r²SCAN predicts that Pd6Au3In2Sb (Immm, #71) has a volume of 16.9 Å³/atom.
PET-MAD-S 1.6+D3(BJ) (machine-learned potential) gives SrCaIn2Al2Te8 (P422) a volume of 33.6 Å³/atom.
r2SCAN+D3(BJ) predicts that Zr4Se2Te3S3 (Cm, #8) has a volume of 27.3 Å³/atom.
r²SCAN gives KCuSiC (P4mm, #99) a volume of 28.1 Å³/atom.
PET-OMat-S (machine-learned potential) predicts that TiPt2Zn2 (C2/m, #12) has a volume of 15.0 Å³/atom.
MACE-MPA-0 (machine-learned potential) gives Na2AgI2Cl (Immm, #71) a volume of 30.0 Å³/atom.
MEAM (force field) predicts that Co4Pd3 (Immm, #71) (remark: doubtful: it relaxed to a cell whose proportions differ from the given one's by over 8%) has a volume of 12.8 Å³/atom.
PET-MAD-S 1.6+D3(BJ) (machine-learned potential) predicts that LaY3Cu4S4Te4 (P1, #1) has a volume of 21.8 Å³/atom.